Simulation summary

Formula, Symmetry, System, Functional, Remark, Result
Mg2WO5, "C2/c, monoclinic", -, r2SCAN meta-GGA, -, heat of formation -2.67 eV/atom
Pb4Ti2Sb2O13, "Imm2, orthorhombic", (0 1 1) surface plane, r²SCAN+rVV10, may be polar, E_surf 1.16 J/m²